Within HSE03, the tetragonal Al8 Au1 (001) surface in I4/mmm, no. 139 (4.0 Å film) (remark: doubtful: it includes the strain energy of another functional's geometry) is found to have a surface energy of 0.95 J/m^2.

A (100) film of IrCu (about 11 Å thick ({111} on the underlying cubic axes), with Pt for the outermost Cu) was studied in PBEsol, where its avg. NN distance rNN equals 2.572 Å, its height difference Δz between the highest and lowest atoms equals 8.991 Å and its distance from a substituent to the closest unsubstituted atom of the slab equals 2.632 Å.

The (111) surface of MoO2 in Fm-3m (8.5 Å film) was studied in HISS, where its calculated band gap Eg equals 3.51 eV.

Within LDA, an I-for-Te substitution (next to 1 Hg, 1 Mg and 2 Zn) in monoclinic Hg1 Mg2 Te4 Zn1 in Pm, no. 6 (1 in 16) is found to have a calculated largest energy gap near the Fermi level of 0.643 eV and a calculated electronic gap between occupied and empty levels of 0.000 eV.

the orthorhombic B1 Rh2 (010) surface in Pnma, no. 62 (3.8 Å film) was studied in HISS+SOC, where its calculated band gap Eg equals 0.00 eV.

Within TM, a Sn-for-Mg substitution in tetragonal Ag1 Mg1 Sr2 in P4/mmm, no. 123 (1 in 8) (remark: doubtful: it includes the strain energy of another functional's geometry) is found to have a ΔE_sub of -1.58 eV.

the tetragonal Ag1 Ca1 La1 Mg1 (110) surface in P4mm, no. 99 (5.3 Å film) was studied in HSE06, where its calculated band gap Eg equals 0.00 eV.

tetragonal Sn1 Ta1 Ti2 in P4/mmm, no. 123 was studied in PBEsol, where its ΔEf equals -0.31 eV/atom.

A neutral Nb self-interstitial in triclinic C3 Nb2 Y2 in P-1, no. 2 (35-atom cell) was studied in r²SCAN, where its largest host-atom relaxation distance equals 1.815 Å.

Within r²SCAN, a Cl-for-O substitution (site 6 of 6) in monoclinic Ca1 Fe1 La1 O6 Sn1 in Pc, no. 7 (1 in 24) (remark: not the ground state) is found to have a calculated largest energy gap near the Fermi level of 1.295 eV and a calculated electronic gap between occupied and empty levels of 0.000 eV.

Within HSE06, Co3IrSb4P4 in P1 is found to have an energy of mixing ΔE_mix (reference states: IrSbP and CoSbP, both in space group P21/c) of 16.78 meV per atom.

monoclinic Ag1 Sc1 Sr2 Te4 in P2/m, no. 10 was studied in WC, where its calculated band gap Eg equals 0.19 eV.

GeSeTe in P3m1 was studied in LDA, where its incompressibility equals 49 GPa.

tetragonal K1 Mo1 Rb2 Se4 in I-42m, no. 121 was studied in r²SCAN, where its magnetic moment equals 0.12 μ_B/atom.

The (100) surface of Sc5SnTe5 in C2/m (18.4 Å film) was studied in HSE12s, where its density of states within about 0.2 eV of the Fermi energy equals 0.358 states/eV per atom.

monoclinic Ba2 O7 Si2 Zn1 in C2/c, no. 15 was studied in HSE06, where its calculated largest energy gap near the Fermi level equals 5.890 eV and its calculated electronic gap between occupied and empty levels equals 5.890 eV.